Compound  Space group  System  Functional  Result
cesium lanthanum aluminum silicide CsLa$_{4}$Al$_{2}$Si$_{8}$  P$\bar{3}$m1  -  DFT-r2SCAN  shear modulus 39 GPa; elastic modulus 97 GPa
intermetallic FeRh$_{2}$Zn  P4/mmm  -  DFT-r2SCAN  average volume per atom 13 Å³/atom
intermetallic MoRuBi$_{4}$  P2$_{1}$2$_{1}$2  -  r2SCAN+rVV10  ΔH$_{f}$ 0.2 eV/atom
lithium barium phosphide LiBaP  P6$_{3}$/mmc  (10$\bar{1}$2) facet  DFT-r2SCAN  surface energy γ 0.6 J m⁻²
intermetallic NaTa$_{13}$Bi$_{2}$  P4/mmm  -  r2SCAN+rVV10  average volume per atom 20 Å³/atom
sodium samarium sulfide NaSmS$_{2}$  R$\bar{3}$m  -  r2SCAN+rVV10  shear modulus 33 GPa; elastic modulus 80 GPa
copper tantalum fluoride CuTaF$_{6}$  R$\bar{3}$  -  DFT-r2SCAN  average volume per atom 14 Å³/atom
Pa3P4  I-43d  (611) surface  DFT-r2SCAN  surface energy γ 1.5 J m⁻²